Computed values

Compound, Symmetry, Case, Functional, Remark, Result
TiSe2, P42/nmc, under 2 GPa, DFT-PBE, doubtful, density of states N(E) averaged over approximately E_F ± 0.2 eV 0.249 states/eV per atom
Al5PAs4, R3m, biaxially strained by +2% in the (0001) plane, GFN1-xTB (tight binding), -, mean atomic volume 22 Å³/atom